[PET-OMat-S (machine-learned potential)] B2 TaW, (110)-oriented surface, film thickness 4.6 Å: surface energy σ = 2.71 J/m2
[DFT (PBEsol)] Mn3Ir [P63/mmc], (0001) surface, 8.0 Å film (remark: doubtful): surface energy σ = 3.07 J/m2